Computed values

Formula	Symmetry	System	Method	Remark	Result
A15 V3Sn	Pm-3n	-0.5% uniaxial strain along [110]	r2SCAN	without LO-TO splitting	highest phonon wavenumber at q = 0 (without LO–TO splitting) 265 cm⁻¹
Sc6TeSe12	R-3	-	SOGGA	-	calculated band gap 0.0 eV